| crystal | symmetry | system | theory | computed band gap [eV] | observed |
|---|---|---|---|---|---|
| TiSiO4 | F-43m | at the lattice parameters of HfSiO4 | PBE0 | 5.92 | - |
| SnSi2O6 | C2 | on the lattice of GeSi2O6 | DFT (PBE) | 3.30 | - |
| cubic PbF2 | - | applied [110]–[001] shear of +4.5% | DFT (PBE) | 4.41 | unstrained PbF2 (CaF2 type, Fm-3m): band gap 5.0 eV (approximate) |
| BHfN2Cl | I-4m2 | - | DFT-LDA | 2.90 | - |
| lambda-Ta2O5 | Pbam | at 10 gigapascals | HSE06@PBE | 4.14 | Ta2O5 (phase not stated) at ambient pressure: band gap 4.0 eV (approximate) |
| SrAl2TiO6 | P4/mmm | - | DFT (PBE) | 0.37 | - |
| Sr4ZrHf3O12 | Pmmm | at 2 gigapascals | HSE03 | 4.89 | - |
| In4Al4P4Sb3As | R3m | - | r2SCAN meta-GGA | 0.69 | - |
| MoNiP2 | P-3m1 | +0.8% (0001) biaxial strain | DFT (PBEsol) | 0.00 | - |
| MgCl2 | Cmcm | - | GW (G0W0@PBE) | 6.40 | MgCl2 (R-3m): band gap 9.2 eV |
| ferroelectric orthorhombic ZrO2 | - | -1% (001) biaxial strain | HSE06@PBE | 5.93 | unstrained ZrO2 (phase not stated): band gap 5.7 eV (approximate) |
| CuPt-type GaAs0.5Sb0.5 | - | Pm ordered phase, 50% dissimilar pairs | DFT-LDA | 0.00 | GaAs0.5Sb0.5 (alloy, F-43m): band gap 0.81 eV |
| 2H-SiC | P6_3mc | under uniaxial strain of -3% in the [1-100] direction | GW (G0W0@LDA) | 2.91 | unstrained SiC (2H, P63mc): band gap 3.2 eV |
| BaSrHfZrO6 | F-43m | -1% (001) biaxial strain | r2SCAN meta-GGA | 3.98 | - |
| TiCoNiSi3 | R3m | +2% (0001) biaxial strain | revTPSS | 0.00 | - |
| Ba3GeS4 | Pm-3m | at the lattice parameters of Ba3SnS4 | DFT (PBEsol) | 1.16 | - |
| ordered Ta0.6Nb0.4C | R-3m | +1% (0001) biaxial strain | DFT (PBE) | 0.00 | - |
| wurtzite ZnO | P63mc | +1.5% biaxial strain in the (0001) plane | GLLB-SC | 2.25 | unstrained ZnO (P63mc): band gap 3.2 eV (300 K) |
| ordered Mg0.5Cd0.5S | R3m | -3% (10-10) biaxial strain | HSE06@PBE | 2.84 | - |
| ordered Si3.5Ge0.5C3 | Cm | at 8 gigapascals | DFT (PBEsol) | 0.00 | - |
| In2GaAlN4 | Cm | +2% strain along the [100] axis, no transverse cell relaxation | HSE06@PBE | 1.61 | - |
| AgI | F-43m | started as zinc blende | r2SCAN meta-GGA | 1.76 | band gap 2.8 eV (zincblende) |
| VSe | Cmcm | applied [010]–[001] shear of +2.25% | DFT (PBEsol) | 0.19 | - |
| Ga2AlP3 | P6_3mc | - | DFT (PBE) | 1.42 | - |